Calculated properties

When Li2NH (space group P21/m) is calculated with r2SCAN, the density ρ is 1.51 g/cc, the formation energy with respect to competing phases is 24 meV/atom and the cohesive energy Ec is 3.13 eV per atom. As measured, Li2NH (phase not stated) has a density of 1.48 g/cm³.

We ran r2SCAN on AgScS2 (space group C2) and found that its density ρ is 4.54 g/cc and its formation energy with respect to competing phases is -7 meV/atom.